Computed values

* weberite-type Ho₃TaO₇: r²SCAN electronic dielectric constant 4.21, frequency of the lowest Γ-point optical mode 70 cm-1, ω_max(Γ) with LO–TO splitting 899 cm-1
* Al₂SnO₅ [Cmcm, orthorhombic]: r²SCAN electronic dielectric constant 3.25, frequency of the lowest Γ-point optical mode 125 cm-1, ω_max(Γ) with LO–TO splitting 917 cm-1
* rhombohedral LaWN₃: HSE electronic dielectric constant 10.15, frequency of the lowest Γ-point optical mode 89 cm-1, ω_max(Γ) with LO–TO splitting 1014 cm-1
* zircon-type YAsO₄ [I4₁/amd, tetragonal]: r²SCAN electronic dielectric constant 3.34, frequency of the lowest Γ-point optical mode 92 cm-1, ω_max(Γ) with LO–TO splitting 936 cm-1
* ferroelectric orthorhombic HfO₂: r²SCAN electronic dielectric constant 4.70, frequency of the lowest Γ-point optical mode 122 cm-1, ω_max(Γ) with LO–TO splitting 789 cm-1 [measured: HfO2 (phase not stated): electronic permittivity 4 (refractive index squared)]
* orthorhombic PbHfO₃ [Pbam, orthorhombic]: HSE electronic dielectric constant 5.14, frequency of the lowest Γ-point optical mode 27 cm-1, ω_max(Γ) with LO–TO splitting 805 cm-1
* marcasite-type RuAs2 [Pnnm]: r²SCAN electronic dielectric constant 19.58
* Er₂GeO₅ [C2/c, monoclinic]: HSE electronic dielectric constant 3.15, frequency of the lowest Γ-point optical mode 68 cm-1, ω_max(Γ) with LO–TO splitting 857 cm-1
* InGa₂AlO₆ [Cm, monoclinic]: r²SCAN electronic dielectric constant 3.65, frequency of the lowest Γ-point optical mode 104 cm-1, ω_max(Γ) with LO–TO splitting 793 cm-1
* Sr2GaSbO6 [I4/m]: r²SCAN electronic dielectric constant 3.99, frequency of the lowest Γ-point optical mode 23 cm-1, ω_max(Γ) with LO–TO splitting 784 cm-1
* LaY3Sc4O12 [Pm]: HSE electronic dielectric constant 4.13, frequency of the lowest Γ-point optical mode 97 cm-1, ω_max(Γ) with LO–TO splitting 705 cm-1
* ilmenite-type ZnGeO₃: r²SCAN electronic dielectric constant 4.01, frequency of the lowest Γ-point optical mode 132 cm-1, ω_max(Γ) with LO–TO splitting 709 cm-1
* Sr₂La₂O₅ [Cmce, orthorhombic]: r²SCAN electronic dielectric constant 4.23, frequency of the lowest Γ-point optical mode 61 cm-1, ω_max(Γ) with LO–TO splitting 553 cm-1
* Ca₂₃ZnSn₄O₃₂ [Cmmm, orthorhombic]: r2SCANh electronic dielectric constant 3.24, frequency of the lowest Γ-point optical mode 26 cm-1, ω_max(Γ) with LO–TO splitting 598 cm-1
* Gd₃GaO₆ [Cmc2₁, orthorhombic]: HSE06, on the structure from r2SCAN electronic dielectric constant 3.81
* pucherite (BiVO₄): HSE electronic dielectric constant 5.02, frequency of the lowest Γ-point optical mode -12 cm-1, ω_max(Γ) with LO–TO splitting 956 cm-1
* BaSiO₃ [C2/c, monoclinic]: r²SCAN electronic dielectric constant 2.70, frequency of the lowest Γ-point optical mode 65 cm-1, ω_max(Γ) with LO–TO splitting 1118 cm-1
* SrAl₂SiO₃N₂ [P2₁2₁2₁, orthorhombic]: r²SCAN electronic dielectric constant 3.28, frequency of the lowest Γ-point optical mode 78 cm-1, ω_max(Γ) with LO–TO splitting 1035 cm-1
* zircon-type ScVO₄: r²SCAN electronic dielectric constant 4.67, frequency of the lowest Γ-point optical mode 104 cm-1, ω_max(Γ) with LO–TO splitting 975 cm-1
* Lu2Te4O11 [C2/c]: HSE electronic dielectric constant 4.16, frequency of the lowest Γ-point optical mode 35 cm-1, ω_max(Γ) with LO–TO splitting 834 cm-1
* wolframite-type ScTaO₄ [P2/c, monoclinic]: r²SCAN electronic dielectric constant 4.67, frequency of the lowest Γ-point optical mode 115 cm-1, ω_max(Γ) with LO–TO splitting 832 cm-1
* Bi₄Ta₂O₁₁ [P1̄, triclinic]: r²SCAN electronic dielectric constant 5.66, frequency of the lowest Γ-point optical mode 42 cm-1, ω_max(Γ) with LO–TO splitting 902 cm-1
* MgHfN₂ [R3̄m, rhombohedral]: r²SCAN electronic dielectric constant 7.18, frequency of the lowest Γ-point optical mode 156 cm-1, ω_max(Γ) with LO–TO splitting 675 cm-1
* GdBiTe₃ [R3m, rhombohedral]: PBEsol, on the structure from r2SCAN+rVV10 electronic dielectric constant 15.83